First-principles data

Task: estimate the PET-OMat-S+D3(BJ) (machine-learned potential) result for a neutral In vacancy in InGaN2 in P3m1 (under -1% of biaxial strain in the (0001) plane (on the ordered crystal's own axes), 36-atom cell, from the pure elements).
Answer: formation energy 6.20 eV

Task: estimate the PET-OMat-S+D3(BJ) (machine-learned potential) result for neutral V_{Zn} in CdMgZn2Se2Te2 in No. 35 (32-site supercell, all Δμ = 0 relative to the elemental phases).
Answer: formation energy 2.38 eV

Task: estimate the r2SCAN meta-GGA result for neutral V_{Na} in nitratine (NaNO3) in No. 167 (40-site supercell, all Δμ = 0 relative to the elemental phases) (remark: doubtful: it includes the strain energy of another functional's geometry).
Answer: formation energy 5.49 eV

Q: What does SCAN give for neutral Cu_{i} in marcasite FeS2 in No. 58 (in the iron-rich limit, using a cell of 24 atoms) (remark: doubtful: it includes the strain energy of another functional's geometry)?
A: The formation energy is 3.46 eV.

Q: What does PET-OMat-S (machine-learned potential) give for neutral Pd_{Co} (site 2 of 5) in Co5Pd in No. 8 (in the palladium-rich limit, using a cell of 36 atoms)?
A: The formation energy is 0.18 eV.

Q: What does DFT (PBE) give for neutral V_{O} (site 5 of 6) in InGa3O6 in No. 8 (30-site supercell, all Δμ = 0 relative to the elemental phases)?
A: The formation energy is 4.17 eV.

Task: estimate the DFT (PBEsol) result for neutral V_{P} (site 2 of 3) in Ga5AlP3As3 in No. 1 (36-site supercell, all Δμ = 0 relative to the elemental phases).
Answer: formation energy 3.29 eV

Q: What does SevenNet-0 (machine-learned potential) give for a neutral Sr vacancy in SrAu2O4 in I41/a (28-atom cell, from the pure elements)?
A: The formation energy is 8.18 eV.

Task: estimate the PET-OMat-S (machine-learned potential) result for neutral V_{S} in ZrSSe in No. 156 (27-site supercell, all Δμ = 0 relative to the elemental phases) (remark: doubtful: it includes the strain energy of another functional's geometry).
Answer: formation energy 2.87 eV

Q: What does PBEsol+D3(BJ) give for neutral V_{As} in Al2PAs in No. 160 (+4.5% biaxial strain in the (0001) plane (cubic {111}), 28-atom supercell, referenced to the pure elements) (remark: doubtful: it includes the strain energy of another functional's geometry)?
A: The formation energy is 4.44 eV.

Task: estimate the MACE-MPA-0 (machine-learned potential) result for a neutral Te-on-Ge antisite (site 4 of 4) in Ge4STe3 in Pm (32-atom cell, from the pure elements).
Answer: formation energy 0.72 eV

Task: estimate the DFT-LDA result for a neutral Sb-on-Ga antisite in GaAl2Sb3 in P3m1 (24-atom cell, from the pure elements) (remark: doubtful: it includes the strain energy of another functional's geometry).
Answer: formation energy 1.45 eV